Calculated properties

We ran r2SCAN meta-GGA on TiVB4 (P6/mmm) and found that its imaginary part of the interband dielectric function at 3 eV is 14 and its imaginary part of the interband dielectric function at 5 eV is 8.6.
We ran HSE06 hybrid DFT on LuCrF6 (Fm-3m) and found that its computed E_gap is 6.06 eV.
When SmPdAs (P63mc) is calculated with r2SCAN meta-GGA, the abs. cross section per particle volume (small sphere in water, 400–700 nm) is 15 μm²/μm³ and the abs. cross section per particle volume (small sphere in water, 700–1350 nm) is 1.6 μm²/μm³.
We ran r2SCAN+rVV10 on C6H16Cl2N2O3 (P21) and found that its effective mass of holes at 4° to the a-axis is 7.1 m0, its hole effective mass along the b axis is 10 m0 and its hole effective mass m_h* at 4° from the (001) normal is 33 m0.
We ran r2SCAN meta-GGA on La5Rh2In2 (Cmce) and found that its nearest-neighbour bond length d(La–Rh) is 2.76 Å and its nearest-neighbour bond length d(La–In) is 3.36 Å.
When Ni8Ir2Ge (C2/m) is calculated with r2SCAN meta-GGA, the nearest-neighbour bond length d(Ni–Ir) is 2.48 Å, the shortest Ni–Ni bond length is 2.48 Å and the nearest-neighbour bond length d(Ni–Ge) is 2.49 Å.
We ran r2SCAN meta-GGA on Sc2HfCo9 (R-3m) and found that its shortest Co–Co bond length is 2.39 Å, its nearest-neighbour bond length d(Hf–Co) is 2.77 Å and its nearest-neighbour bond length d(Sc–Co) is 2.78 Å.
We ran r2SCAN meta-GGA on Li3PaPu2S6 (C2/m) and found that its nearest-neighbour bond length d(Li–S) is 2.72 Å, its nearest-neighbour bond length d(Pa–S) is 2.74 Å and its nearest-neighbour bond length d(Pu–S) is 2.81 Å.
We ran r2SCAN meta-GGA on Rb2Cd3O4 (C2/c) and found that its m_e* at 2° from [10−1] is 0.29 m0, its electron effective mass at 21° from the normal to the ab plane is 0.30 m0 and its conduction-band effective mass along b is 0.31 m0.
We ran r2SCAN meta-GGA on AgBi3O6 (P2/m) and found that its EFG V_zz (Ag) is 3.94 ×10²¹ V/m² and its electric field gradient asymmetry η at the silver nucleus is 0.69.
When In2Ti3Se6 (P-1) is calculated with r2SCAN meta-GGA, the formation energy is -1.06 eV per atom.
We ran r2SCAN+SOC on Tl3CeBi3S8 (R-3m) and found that its r2SCAN+SOC band gap is 0.40 eV.
When LaAuTe2 (Pbcm) is calculated with r2SCAN+rVV10, the shear modulus G is 20.6 GPa, the Young's modulus is 54.4 GPa, the Poisson's ratio is 0.32, the D_calc is 8.41 g cm⁻³, the bulk modulus of elasticity is 49.2 GPa and the universal anisotropic index is 0.60.
When Ba2SnS5 (P21/c) is calculated with r2SCAN+rVV10, the shortest S–S bond length is 2.10 Å, the nearest-neighbour bond length d(Sn–S) is 2.37 Å and the nearest-neighbour bond length d(Ba–S) is 3.15 Å.
We ran r2SCAN meta-GGA on Ca3BiRu4O14 (R-3m) and found that its Curie-Weiss temperature θ_CW is -569 K.
When NiCu5Ga2 (Pbam) is calculated with r2SCAN meta-GGA, the formation energy is -0.13 eV per atom.